Computed values

Sr2Cu2CoO2Se2 (No. 139) | r2SCAN+rVV10 | shear modulus: 42 GPa | Young's modulus: 110 GPa
zinc-blende aluminum monophosphide (No. 216) | r2SCAN | clamped-ion permittivity ε∞ computed with the r2SCAN functional: 7.33 [measured: electronic permittivity = 7.6 (zincblende, 300 K)]
NaGd4S5 (R-3m) | HSE06 | calculated electronic band gap: 0.00 eV
Cr3Si (Pm-3n), (210) surface | r2SCAN | surface energy σ: 2.52 J/m2